First-principles data

| Compound | Theory | Theoretical direct band gap [eV] | observed |
|---|---|---|---|
| ZnTe (zinc telluride) | GW (G0W0@PBE) | 2.061 | band gap 2.26 eV (bulk) |